## Ga5La4Y (space group P4/mmm), (110) face, 7.8 Å film
r2SCAN results
calculated band gap: 0.00 eV

## N6OP4 (space group Pnnm), (010) face, 10.3 Å film
AM05 results
EA: 4.04 eV

## InGaSb2 (space group Pmc21), (110) surface, 11.6 Å film
r2SCAN results
EA: 3.92 eV

## NaZnAsO4 (space group I-4)
r2SCAN results
lattice parameter a: 5.071 Å
unit-cell edge length c: 7.779 Å

## Pt12CoNi2 (space group I4/m)
PBEsol+DMFT results
largest paramagnetic-state d-shell local moment at long times: 1.680 μ_B
maximum equal-time d-shell moment: 1.933 μ_B
quasiparticle mass enhancement: 1.853

## RuPtNi2 (space group I-4m2)
r2SCAN results
mean atomic volume: 12.4 Å³ per atom

## C5NbSi4 (space group P3m1), Nb-site Bi, 1 in 7
GAM results
remark: doubtful: it includes the strain energy of another functional's geometry
substitution energy: 2.86 eV

## As2B4PSb (space group Pmm2), neutral vacancy on the As sublattice (site 1 of 2), 32-atom cell, from the pure elements
vdW-DF-cx results
remark: doubtful: it includes the strain energy of another functional's geometry
energy of formation: 5.60 eV